According to PBEsol, rutile-phase TiO2 containing 2 La in place of Ti and 1 vacant O site per 16 formula units (lowest-energy ordering found, stress-free lattice, symmetry P1, ideal rutile axes chosen so that a ≤ b, single domain, mechanically clamped response at 0 K) (remark: the same calculation in r2SCAN+rVV10 missed its lab check; the rutile cell is partly reconstructed; the rutile cell can't hold a distortion that may lower it; the cell is polar, so this may be a frozen ferroelectric's response; undoped rutile TiO2 comes out much too soft) has a c-axis relative permittivity between −1 and +1 MV/cm of 130, an induced polarization P_ind at E = 1 MV/cm (along c, stiffer polarity) of 9.82 μC/cm², a volumetric energy density stored at a c-axis bias of 1 MV/cm of the stiffer polarity of 4.28 J/cm³, a change in c-axis polarization on applying 1 MV/cm along c with the softer polarity of 13.06 μC/cm² and an ESD at 1 MV/cm (along c, softer polarity) of 5.41 J/cm³.
At the PBEsol level, perovskite KNbO3 ((111) film at -2% biaxial strain, space group R3m, pseudocubic axes a ≤ b ≤ c, single domain at 0 K and fixed strain) (remark: the same calculation in r2SCAN+rVV10 missed its lab check; the cell is polar, so this may be a frozen ferroelectric's response) shows a through-thickness large-signal dielectric constant κ for a ±1 MV/cm field swing of 43.6, an out-of-plane ΔP at 1 MV/cm (stiffer polarity) of 3.38 μC/cm² and an energy stored per unit volume at a through-thickness field of 1 MV/cm of the stiffer polarity of 1.63 J/cm³.
According to PBEsol, perovskite SrHfO3 with 1 Cd for Sr in 8 formula units (stress-free, space group P-4m2, pseudocubic axes a ≤ b ≤ c, single domain at 0 K and fixed strain) (remark: not checked against measurements) has a c-axis relative permittivity between −1 and +1 MV/cm of 48.2, an induced polarization along c at 1 MV/cm of 4.18 μC/cm² and an energy storage density at 1 MV/cm along c of 2.03 J/cm³.
According to PBEsol, layered perovskite Sr5Ti4O13 (Ruddlesden-Popper) with 1 La in place of Sr and 1 Sc in place of Ti for every 2 formula units (lowest-energy configuration located, stress-free, space-group symmetry P1, ideal Ruddlesden-Popper axes with a ≤ b, clamped single domain at 0 K) (remark: the same calculation in r2SCAN+rVV10 missed its lab check; seems to include a switch that may be irreversible; the cell is polar, so this may be a frozen ferroelectric's response) has an a-axis relative permittivity between −1 and +1 MV/cm of 157, an induced polarization along the a axis at 1 MV/cm for the stiffer field polarity of 9.62 μC/cm², an energy storage density (ESD) at 1 MV/cm in the stiffer of the ±a directions of 4.19 J/cm³, an induced polarization P_ind (1 MV/cm, E ∥ a, softer sense) of 18.05 μC/cm² and a dielectric energy density under 1 MV/cm applied in the more polarizable sense along a of 5.52 J/cm³.
At the PBEsol level, rocksalt SrO with 1 Sr replaced by Be in a supercell of 16 formula units (R3m symmetry, cell clamped at its zero-stress size and shape, pseudocubic a ≤ b ≤ c, single domain, T = 0 K) (remark: not checked against measurements) shows a c-axis relative permittivity between −1 and +1 MV/cm of 17.6, an induced polarization along c at 1 MV/cm of 1.47 μC/cm² and an energy storage density at 1 MV/cm along c of 0.74 J/cm³.
At the LDA level, rutile TiO2 with 1 B_Ti and 1 H_i per 16-f.u. cell (lowest-energy ordering found, stress-free lattice, symmetry P1, ideal rutile axes chosen so that a ≤ b, single domain, mechanically clamped response at 0 K) (remark: the same calculation in r2SCAN+rVV10 missed its lab check; the rutile cell can't hold a distortion that may lower it; the cell is polar, so this may be a frozen ferroelectric's response; undoped rutile TiO2 comes out much too soft) shows a c-axis relative permittivity between −1 and +1 MV/cm of 143, an induced polarization P_ind at E = 1 MV/cm (along c, stiffer polarity) of 12.33 μC/cm², a volumetric energy density stored at a c-axis bias of 1 MV/cm of the stiffer polarity of 5.99 J/cm³, a change in c-axis polarization on applying 1 MV/cm along c with the softer polarity of 12.73 μC/cm² and an ESD at 1 MV/cm (along c, softer polarity) of 6.24 J/cm³.
At the PBEsol level, anatase TiO2 with 4 Zn for Ti and 8 Ta for Ti in 12 formula units (lowest arrangement found, stress-free, space group P-1, the ideal anatase cell's axes a ≤ b, single domain at 0 K and fixed strain) (remark: the same calculation in r2SCAN+rVV10 missed its lab check) shows an effective dielectric constant along the b axis over a ±1 MV/cm field range of 26.7, a P(1 MV/cm) − P(0) along b of 2.27 μC/cm² and a Wst (1 MV/cm, E ∥ b) of 1.13 J/cm³.
At the r2SCAN+rVV10 with PBEsol's Born charges and ε∞ level, rocksalt MgO with 8 Mg replaced by Be in a supercell of 16 formula units (lowest-energy ordering found, zero-stress cell, space group I41/a, pseudocubic lattice parameters a ≤ b ≤ c, single domain at 0 K under fixed strain) (remark: not checked against measurements; the rock-salt cell is probably only metastable; the rock-salt cell is far from its ideal form; r2SCAN+rVV10 misses the rise in permittivity seen in real (Be,Mg)O films) shows a c-axis relative permittivity between −1 and +1 MV/cm of 8.63, an induced polarization along c at 1 MV/cm of 0.68 μC/cm² and an energy storage density at 1 MV/cm along c of 0.34 J/cm³.
According to LDA, a perovskite BaTiO3/BaZrO3 (111) superlattice (R-3m symmetry, 2/2 cation layers per period, zero-stress geometry, a ≤ b ≤ c in pseudocubic notation, single-domain state at constant strain and 0 K) (remark: the same calculation in r2SCAN+rVV10 missed its lab check; functionals disagree on whether it's polar) has a dielectric constant perpendicular to the layers from a finite difference between ±1 MV/cm of 114, a ΔP⊥ at an out-of-plane field of 1 MV/cm of 10.00 μC/cm² and a dielectric energy density under a field of 1 MV/cm applied normal to the layers of 4.71 J/cm³.
At the r2SCAN+rVV10 with PBEsol's Born charges and ε∞ level, Na-substituted CaTiO3 perovskite (2 Na replacing Ca, 1 O vacancy, 8-f.u. cell) (most stable configuration found, fully relaxed, P1 symmetry, pseudocubic a ≤ b ≤ c, clamped single-domain values at 0 K) (remark: this method missed its lab check; the perovskite cell's tilts and polarity may come from its cation order; seems to include a switch that may be irreversible; the cell is polar, so this may be a frozen ferroelectric's response; r2SCAN+rVV10 overestimates undoped CaTiO3's permittivity) shows a c-axis relative permittivity between −1 and +1 MV/cm of 154, an induced polarization P_ind at E = 1 MV/cm (along c, stiffer polarity) of 9.86 μC/cm² and a volumetric energy density stored at a c-axis bias of 1 MV/cm of the stiffer polarity of 3.88 J/cm³.
According to r2SCAN+rVV10 with PBEsol's Born charges and ε∞, the perovskite phase of KTaO3 (stress-free, space group Pm-3m, pseudocubic axes a ≤ b ≤ c, single domain at 0 K and fixed strain) (remark: this method missed its lab check; the soft mode is very sensitive to the pseudopotentials) has an effective dielectric constant along the b axis over a ±1 MV/cm field range of 136, a P(1 MV/cm) − P(0) along b of 11.92 μC/cm² and a Wst (1 MV/cm, E ∥ b) of 4.73 J/cm³.
At the r2SCAN+rVV10 with PBEsol's Born charges and ε∞ level, rutile-type TiO2 with 1 La and 1 P substituted on the Ti sublattice per 16-formula-unit cell (lowest-energy ordering found, stress-free lattice, symmetry P1, ideal rutile axes chosen so that a ≤ b, single domain, mechanically clamped response at 0 K) (remark: this method missed its lab check; the rutile cell is partly reconstructed; the rutile cell can't hold a distortion that may lower it; the cell is polar, so this may be a frozen ferroelectric's response; undoped rutile TiO2 comes out much too soft) shows a c-axis relative permittivity between −1 and +1 MV/cm of 107, an induced polarization P_ind at E = 1 MV/cm (along c, stiffer polarity) of 7.54 μC/cm², a volumetric energy density stored at a c-axis bias of 1 MV/cm of the stiffer polarity of 3.61 J/cm³, a change in c-axis polarization on applying 1 MV/cm along c with the softer polarity of 11.28 μC/cm² and an ESD at 1 MV/cm (along c, softer polarity) of 6.20 J/cm³.